Computed values

We ran r²SCAN on Ba20Ga5Rh7O44 (space group Pm) and found that its 5p-projected electron count per Ba site in the occupied bands is 5.9, its band center ε_5p − E_F of occupied Ba states is -11.60 eV, its 4s-projected electron count per Ga site in the occupied bands is 0.5, its band center ε_4s − E_F of occupied Ga states is -6.07 eV, its 4p-projected electron count per Ga site in the occupied bands is 0.8 and its band center ε_4p − E_F of occupied Ga states is -3.79 eV. When perovskite YScO3 is calculated with r²SCAN, the 4d-projected electron count per Y site in the occupied bands is 1.2, the occupied Y 4d band centre relative to the VBM is -2.23 eV, the 3d-projected electron count per Sc site in the occupied bands is 1.2, the occupied Sc 3d band centre relative to the VBM is -2.28 eV, the 2p-projected electron count per O site in the occupied bands is 5.0 and the occupied O 2p band centre relative to the VBM is -1.66 eV. We ran r²SCAN on RbAcHgO3 (space group P21/m) and found that its 4p-projected electron count per Rb site in the occupied bands is 5.9, its occupied Rb 4p band centre relative to the VBM is -9.59 eV, its 5d-projected electron count per Hg site in the occupied bands is 9.6, its occupied Hg 5d band centre relative to the VBM is -6.30 eV, its 6d-projected electron count per Ac site in the occupied bands is 1.2 and its occupied Ac 6d band centre relative to the VBM is -1.62 eV. When YAuIn2 (space group Cmcm) is calculated with r²SCAN, the 4d-projected electron count per Y site in the occupied bands is 2.1, the band center ε_4d − E_F of occupied Y states is -2.47 eV, the 5d-projected electron count per Au site in the occupied bands is 9.5, the band center ε_5d − E_F of occupied Au states is -5.44 eV, the 5s-projected electron count per In site in the occupied bands is 1.1 and the band center ε_5s − E_F of occupied In states is -6.36 eV.